With BLYP, we obtain for tetragonal Heusler Rh2FeSn a spin moment per Rh atom of 0.40 μB and a spin moment per Fe atom of 3.14 μB.